FeV(PO4)2(OH)2 (No. 2) by r²SCAN+U shifted to the HSE06 gap => onset of direct absorption at 1 per μm 2.88 eV, theoretical onset above band gap 0.12 eV, onset of direct absorption at 10 per μm 3.01 eV, direct absorption at 589 nm 0.00 per μm, efficiency of an ideal solar cell 0.5 μm thick by direct absorption 5.9 %